Computed values

rhombohedral FeLuMgO<sub>4</sub> (R3m) by r²SCAN+U -> cell volume per atom 12.1 Å^3/atom